DFT results

r2SCAN meta-GGA run on AsBaGe₃Sr₃ [Pmm2, #25] (remark: doubtful: the k-mesh, or the interpolation on it, may be too coarse) finished: V/N = 30.3 A^3/atom